Calculated properties

compound & system & theory & remark & magnetic moment within the departing fragment's atomic spheres (at 11.8 fs) [μB] & magnetic moment within the departing fragment's atomic spheres (at 22.3 fs) [μB] & magnetic moment within the departing fragment's atomic spheres (at 34.3 fs) [μB] & magnetic moment within the departing fragment's atomic spheres (at 49.3 fs) [μB] & magnetic moment within the departing fragment's atomic spheres (at 65.8 fs) [μB] & magnetic moment within the departing fragment's atomic spheres (at 85.3 fs) [μB] \\
\hline
hydroxylated m-HfO2(-111) (terminal OH 2.3 nm⁻², bridging OH 2.3 nm⁻²) & recoil ejection of Hf from the surface, kick along the outward normal to the Hf atom, which has 6 Hf-O bonds to the surface and lies 2.28 Å below the highest atom, 1.31 nm² cell at 0 K, one trajectory after a recoil of 22.24 eV, the departing fragment being the kicked atoms with any ligands that hung on them, less any that have broken away & r2SCAN molecular dynamics & may be off, as the trajectory didn't conserve energy well & 0.00 & 0.00 & 0.00 & 0.00 & 0.00 & 0.00 \\